First-principles data

r2SCAN run on Hf3Zr3As3P2N (Cm) finished: atomic volume = 18.0 Å3/atom